First-principles data

r²SCAN+rVV10 run on tetragonal (P42/nmc) Hf0.5Zr0.5O2 with N on 3.12% of the anion sites and compensating vacancies on 1.56% of the O sites, clamped to the polar phase's (111) plane at +2% biaxial strain, in its own lowest orientation, one quasi-random Hf16Zr16O61N2 cell (remark: not checked against measurements; the tetragonal cell is distorted, and is tetragonal only on average) finished: mean optical dielectric constant = 4.97
LDA run on monoclinic (P21/c) ZrO2 with C on 3.12% of the anion sites and compensating vacancies on 3.12% of the O sites, stress-free, Zr32C2O60 cell (remark: not checked against measurements) finished: mean optical dielectric constant = 5.58
LDA run on (Y, Mo) co-doped monoclinic Hf0.5Zr0.5O2 (P21/c) with 12.5% Y and 6.25% Mo on the cation sites, cell and ions relaxed to zero stress, single Hf13Zr13Y4Mo2O64 SQS cell (remark: not checked against measurements) finished: mean optical dielectric constant = 5.37
PBEsol run on (Ga, P) co-doped monoclinic Hf0.5Zr0.5O2 (P21/c) with 9.38% Ga and 9.38% P on the cation sites, cell and ions relaxed to zero stress, single Hf13Zr13Ga3P3O64 SQS cell (remark: not checked against measurements) finished: mean optical dielectric constant = 4.82
HSE06 run on ZrO2:(Sc,Mo) in the polar Pca2₁ phase, on 12.5% and 6.25% of cation sites respectively, cell and ions relaxed to zero stress, single Zr26Sc4Mo2O64 SQS cell (remark: not checked against measurements) finished: mean optical dielectric constant = 4.70
r²SCAN+rVV10 run on tetragonal (P42/nmc) ZrO2 with Sn on 6.25% of the cation sites, clamped to the polar phase's (111) plane at +2% biaxial strain, in its own lowest orientation, one quasi-random Zr30Sn2O64 cell (remark: not checked against measurements; the tetragonal cell is distorted, and is tetragonal only on average) finished: mean optical dielectric constant = 5.00
PBEsol run on (Sr, W) co-doped monoclinic Hf0.5Zr0.5O2 (P21/c) with 3.12% Sr and 3.12% W on the cation sites, cell and ions relaxed to zero stress, single Hf15Zr15SrWO64 SQS cell (remark: not checked against measurements) finished: mean optical dielectric constant = 5.20
LDA run on HfO2:(Sc,Mo) in the polar Pca2₁ phase, on 6.25% and 3.12% of cation sites respectively, cell and ions relaxed to zero stress, single Hf29Sc2MoO64 SQS cell (remark: not checked against measurements) finished: mean optical dielectric constant = 5.34
HSE06 run on dual cation-doped m-Hf0.5Zr0.5O2 (P21/c) with La on 12.5% and Ti on 6.25% of cation sites and charge-compensating vacancies on 3.12% of O sites, cell and ions relaxed to zero stress, single Hf13Zr13La4Ti2O62 SQS cell (remark: not checked against measurements) finished: mean optical dielectric constant = 4.40
r2SCAN run on monoclinic (P21/c) Hf0.5Zr0.5O2 with Eu on 12.5% of the cation sites and compensating vacancies on 3.12% of the O sites, stress-free, one quasi-random Hf14Zr14Eu4O62 cell (remark: not checked against measurements) finished: mean optical dielectric constant = 4.59
r2SCAN run on P21/c Hf0.75Zr0.25O2 with 12.5% of the cations replaced by Gd, charge-balanced by O vacancies at 3.12% site concentration, cell and ions relaxed to zero stress, single Hf21Zr7Gd4O62 SQS cell (remark: not checked against measurements) finished: mean optical dielectric constant = 4.52
r²SCAN+rVV10 run on dual cation-doped m-HfO2 (P21/c) with Y on 6.25% and Ce on 3.12% of cation sites and charge-compensating vacancies on 1.56% of O sites, cell and ions relaxed to zero stress, single Hf29Y2CeO63 SQS cell (remark: not checked against measurements) finished: mean optical dielectric constant = 4.61
r2SCAN run on HfO2:(La,V) in the polar Pca2₁ phase, on 3.12% and 3.12% of cation sites respectively, cell and ions relaxed to zero stress, single Hf30LaVO64 SQS cell (remark: not checked against measurements) finished: mean optical dielectric constant = 4.80
r²SCAN+rVV10 run on Pr-substituted polar orthorhombic Hf0.5Zr0.5O2 with Pr on 12.5% of cation sites and 3.12% of the O sites vacant to compensate it, cell and ions relaxed to zero stress, single Hf14Zr14Pr4O62 SQS cell (remark: not checked against measurements) finished: mean optical dielectric constant = 4.78
r2SCAN run on (Ca, W) co-doped monoclinic HfO2 (P21/c) with 3.12% Ca and 3.12% W on the cation sites, cell and ions relaxed to zero stress, single Hf30CaWO64 SQS cell (remark: not checked against measurements) finished: mean optical dielectric constant = 4.60
r²SCAN+rVV10 run on polar orthorhombic (Pca21) Hf0.25Zr0.75O2 with Sc on 12.5% of the cation sites and compensating vacancies on 3.12% of the O sites, stress-free, one quasi-random Zr21Hf7Sc4O62 cell (remark: not checked against measurements) finished: mean optical dielectric constant = 4.87